- LiBiTe2 in Fd-3m, temperature: 300: Boltzmann equation in PET-MAD, on a structure that the potential relaxed and DFT didn't mean relative phonon linewidth at room temperature (BTE, machine-learning potential) 23.26 %
- inverse perovskite SnCa3O: r2SCAN bulk modulus 60 GPa